Simulation summary

ScBr adsorbed on Sc/Si-terminated ScSi(010) (axes c < a < b) by rev-vdW-DF2 → shortest bond from adsorbate Sc to surface Si 2.58 Å, shortest bond from adsorbate Sc to surface Sc 3.29 Å, shortest bond from adsorbate Br to surface Sc 2.73 Å, Sc-Br bond length within the adsorbate 2.61 Å